1. CuAs2F8 (C2/m): r2SCAN+U+rVV10 minimum As–F interatomic distance 1.77 Å, minimum Cu–F interatomic distance 1.80 Å
2. Fe3Sb4O6F6 (R3m): r2SCAN+U average QTAIM charge of Fe 1.57 e, average QTAIM charge of Sb 2.05 e, average QTAIM charge of O -1.32 e, average QTAIM charge of F -0.83 e
3. AuCo2Ge4 (R-3m): r2SCAN bulk modulus 135 GPa
4. Pt4RhFe3 (Pmma): r2SCAN orbital-resolved DOS at E_F for Fe 3d (eV⁻¹ per Fe atom) 0.48, orbital-resolved DOS at E_F for Rh 4d (eV⁻¹ per Rh atom) 1.10, orbital-resolved DOS at E_F for Pt 5d (eV⁻¹ per Pt atom) 0.40